DFT results

Calculations on A15 vanadium-gallium with r2SCAN yield a Ga quadrupolar coupling constant CQ (absolute value) of 4.32 MHz and a highest Ga NQR frequency of 2.16 MHz.